* B2 N3 Sc1 [C2/m]: LDA (remark: doubtful: the cells may differ in a second way, such as a distortion that only some of them made, so their differences needn't come from the stated change) orientationally averaged effective hole mass (harmonic average) 1.997 mₑ